## amorphous In-Ga-Zn oxide (In:Ga:Zn = 1:3:6), O atom (bonded to 4 Zn; 3.39 Å from the defect) at interstitial H (charge -1; as H on metal; nearest metals Zn at 1.7 Å, Zn at 1.7 Å, Zn at 2.9 Å, Ga at 3.0 Å and Zn at 3.3 Å)
HSE06 on r²SCAN geometries results
remark: such values missed their lab check; a learned potential made the glass; usually not the lowest form at this charge; includes a lasting rearrangement of the glass
quadrupole coupling C_Q of ¹⁷O: 1.86 MHz

## CH3C(CH2)OH adsorbed on Al/Co-terminated CoAl(110)
rev-vdW-DF2 results
remark: this method missed its lab check on binding energies
harmonic free energy of adsorption at 10 Pa (200 °C): -0.20 eV
harmonic free energy of adsorption at 10 Pa (300 °C): 0.09 eV
harmonic free energy of adsorption at 10 Pa (400 °C): 0.38 eV

## amorphous InGaZnO4 with 6.9 OH per nm², bis(ethylcyclopentadienyl)ruthenium adsorbed on a full inhibitor layer of (dimethylamino)trimethylsilane (bound by SiMe3(NMe2) + H* → SiC3H9* + C2H7N; 3.4 per nm²), less one molecule per cell,, 1.16 nm² cell
transition-state theory on rev-vdW-DF2//r²SCAN+rVV10 results
remark: not checked against measurements; one patch of a glass that a learned potential made; the slab has a lower form; with estimated vibrations
Arrhenius activation energy of molecular desorption (250 °C): 0.57 eV
log10 of the rate constant of molecular desorption in s⁻¹ (150 °C): 11.5
log10 of the rate constant of molecular desorption in s⁻¹ (250 °C): 12.8

## methylated amorphous SiO2 with 2.8 × 10¹⁴ Si-CH3/cm² and 1.4 × 10¹⁴ OH/cm² (SiOCH model), reaction OH* + toluidine → C7H8N* + H2O (toluidine = p-toluidine), 1.45 nm² cell, gas at 10 Pa
transition-state theory on HSE06-D3(BJ)//r²SCAN+rVV10 results
remark: not checked against measurements; one patch of a glass that a learned potential made; the slab may have a lower form
Arrhenius activation energy of desorption of the gaseous product (250 °C): 0.21 eV
log10 of the rate constant of desorption of the gaseous product in s⁻¹ (250 °C): 12.4

## clean α-Al2O3(0001), etch step CCl4(g) → CCl3 (near the surface, with no covalent bond to it) + Cl (on 1 Al), where the CCl3 is held as a cation (CCl4 breaking its C-Cl bond), 1.37 nm² cell
HSE06-D3(BJ)//r²SCAN+rVV10 results
remark: not checked against measurements; the product is barely a minimum
reverse barrier: 0.02 eV

## HBr-treated amorphous HfO2 (bare before treatment, 0.8 HBr/nm² adsorbed), 1.20 nm² cell
r²SCAN+rVV10 results
remark: one patch of a glass that a learned potential made
mean Bader charge before the modification (surface Hf bonded to 1 Br of the added atoms): 2.67 e
mean Bader charge after the modification (surface Hf bonded to 1 Br of the added atoms): 2.65 e
mean length of the intact back bonds to O before the modification (surface Hf bonded to 1 Br of the added atoms): 2.064 Å
mean length of the intact back bonds to O after the modification (surface Hf bonded to 1 Br of the added atoms): 2.132 Å

## wurtzite GaN (P63mc, No. 186), cadmium-on-gallium substitution (Cd_Ga)
HSE06 results
remark: a further charge may be stable; not checked against measurements
highest stable charge: 0.00 e
lowest stable charge: -1 e

## Ca5Au2 (C2/c, No. 15), r2SCAN structure, axes b < c < a
r²SCAN + SOC + Boltzmann transport with a constant relaxation time results
remark: the same calculation in r2SCAN missed its lab check on Hall coefficients for a constant mean free path; the mean Hall coefficient's sign depends on the scattering that is assumed
ordinary weak-field Hall coefficient at 295 K (negative if electron-like) (averaged over directions): -0.536 ×10⁻¹⁰ m³/C

## Mo(110) with subsurface interstitial H, the most weakly bound atom of an adsorbed layer of 10.7 H atoms/nm² (6 per cell), with the others left on the surface, most stable site 2.15 to 4.3 Å deep
rev-vdW-DF2 results
largest displacement of a host atom (in the cell, from all its H atoms together): 0.12 Å
strain energy of the host lattice (in the cell, from all its H atoms together): 0.30 eV

## Si-terminated IrSi(011) with one Ir atom 0.6 Å below the surface replaced by C, axes b < a < c, C relaxes off the site
rev-vdW-DF2 results
remark: this method missed its lab check on pure metals; reference state: a whole plane shifted sideways, so it may depend on the slab's size
segregation energy (from the like site 3.5 Å deep, negative if this site is favored): -0.19 eV

## diamond cubic Si (Fd-3m, No. 227), niobium interstitial defect (Nb_i), charge 0, spin 1/2, about C3v symmetry, nucleus: Si with 4 Si at 2.33 to 2.35 Å, 4.53 Å from the atom with the most spin, mean of 3 alike
r²SCAN on HSE06 geometries results
remark: sensitive to the k-mesh; the isotropic part lacks core polarization
isotropic ²⁹Si hyperfine coupling a: -13.1 MHz
axial ²⁹Si hyperfine coupling b (A∥ = a + 2b): -0.42 MHz

## AlMe2Cl adsorbed on bare W(110), coverage 0.88 per nm², intact
r²SCAN+rVV10 results
remark: this method missed its lab check; at best metastable, as a reacted form is lower in r2SCAN+rVV10
adsorption energy (against half a free [AlMe2Cl]2 molecule): -1.65 eV

## amorphous GaZnO_x (Ga/Zn = 5/1), O atom (bonded to 3 Ga; 2.89 Å from the defect) at an O vacancy holding one H (charge -1; as H on metal; the missing O was bonded to 3 Ga; nearest metals Ga at 1.5 Å, Ga at 1.7 Å, Ga at 1.9 Å, Ga at 3.3 Å and Ga at 3.5 Å)
LAK on r²SCAN geometries results
remark: such values missed their lab check; a learned potential made the glass; metals trap two of the electrons, and in HSE06 such forms are almost never as stable as charge +1
quadrupole coupling C_Q of ¹⁷O: 4.53 MHz

## Sc-doped (11-21)[1-100] symmetric tilt GB in hcp Ru, one solute atom per 0.84 nm²
PBEsol results
remark: only its sign in r2SCAN was checked against measurements
Rice-Wang change in the work of separation per solute atom (negative if embrittling) (solute at its most stable site on either fracture surface): -1.81 eV

## a-InGaZnO (In:Ga:Zn = 5:1:3), O atom (bonded to 1 In and 3 Zn; 3.72 Å from the defect) at an O vacancy (charge +2; the missing O was bonded to 2 In, 1 Ga and 1 Zn; nearest metals In at 2.3 Å, In at 2.3 Å, Zn at 2.5 Å, Ga at 2.9 Å and In at 3.3 Å)
LAK on r²SCAN geometries results
remark: such values missed their lab check; a learned potential made the glass; the structure isn't a minimum in HSE06; includes a lasting rearrangement of the glass
quadrupole coupling C_Q of ¹⁷O: 2.74 MHz

## P-substituted InAs (F-43m, As-site dopant fraction 6.25%, dopant concentration 1.1×10²¹ cm⁻³), periodic array of neutral dopants, at the undoped r2SCAN+rVV10 lattice, no spin-orbit coupling
TASK on r²SCAN geometries results
remark: not checked against measurements
number of free carriers per dopant in the host's bands: 0.00